First-principles data

Compound & Symmetry & Functional & Remark & Electronic DOS in a window of about ±0.2 eV centered on the Fermi energy [states/eV per atom] \\
\hline
monoclinic SnGeSe4 & P2/m & vdW-DF-cx & doubtful & 0.131 \\